trigonal Ca-Zn compound Ca2Zn3 (P-3m1) was studied in LDA (VWN), where its density of states within about 0.2 eV of the Fermi level equals 0.678 states/eV per atom.
Within SCAN+rVV10, Ba2IrZnO6 (Fm-3m) (-2% biaxial strain in the (001) plane) (remark: not the ground state) is found to have a density of states within about 0.2 eV of the Fermi level of 0.921 states/eV per atom and a largest spin moment on one atom of 0.000 μB.
Within AM05, MgInCu (P4/nmm) (remark: doubtful) is found to have a density of states within about 0.2 eV of the Fermi level of 0.328 states/eV per atom.
Within DFT-PBEsol, tetragonal Ni-Au-Sn compound NiAuSn (I4/mmm) (uniaxial [100] strain of +1.5%, laterally clamped) is found to have a density of states within about 0.2 eV of the Fermi level of 0.676 states/eV per atom, an energy relative to the unstrained cell of 2.010 meV/atom and a uniaxial stress, positive in tension of 2.428 GPa.
Within DFT (LDA), orthorhombic Ta-Nb-Mo compound TaNbMo8 (Cmmm) (+2% biaxial strain in (001), no Poisson relaxation) (remark: doubtful) is found to have a density of states within about 0.2 eV of the Fermi level of 0.519 states/eV per atom.
LuNiZn4 (P-6m2) was studied in DFT (LDA), where its density of states within about 0.2 eV of the Fermi level equals 0.471 states/eV per atom.
Within r2SCAN+SOC, In2GeS (R-3m) is found to have a density of states within about 0.2 eV of the Fermi level of 0.388 states/eV per atom and a mean Fermi velocity of 8.128 10⁵ m/s.
Within rMS-RPBEl, orthorhombic distrontium copper trioxide (Immm) ((010) biaxial strain, ε = +1%) is found to have a density of states within about 0.2 eV of the Fermi level of 0.122 states/eV per atom, an energy relative to the unstrained cell of 1.401 meV/atom and a mean in-plane stress, positive in tension of 1.738 GPa.